First-principles data

With WC, we obtain for Rb4SnO4 (space group P-1) (+2% uniaxial strain parallel to [100]) a conduction-band effective mass of 0.41 m0.

Calculations on Hg4Se3S (space group P-43m) (+1.2% biaxial strain in the (001) plane) with PBEsol yield a ΔE vs. the undeformed cell of 0.860 meV/atom and an average in-plane stress (σ_xx + σ_yy)/2 (tensile > 0) of 0.439 GPa.

Calculations on ordered LiTa0.5Nb0.5O3 (space group Pmm2) with PBEsol yield an average volume per atom of 12 Å³ per atom.

Calculations on InSe (space group I4/mcm) with r2SCAN (remark: without LO-TO splitting) yield a highest phonon wavenumber at q = 0 (without LO–TO splitting) of 234 cm-1. In the lab, InSe (γ (3R), R3m) shows a highest zone-centre phonon of 225 cm⁻¹ (single crystal, A1 nonpolar mode, Raman scattering).